Calculated properties

With DFT (r2SCAN), we obtain for La on Hf's site in a stack of monoclinic HfO2(010) between TiN(001) electrodes with 7.5 more O per nm² (3.0 Å from the electrode's outer plane at interface 1, in the monoclinic HfO2, at a site bonded to 7 O, 9.4×10¹³ per cm²) (remark: one site in one model; includes another atom's leaving its site) an electrons donated by the defect to the electrode (Bader) of -0.65, a d_min of the La atom (bond to O) of 2.29 angstrom and a QTAIM atomic charge of La of 2.16 e.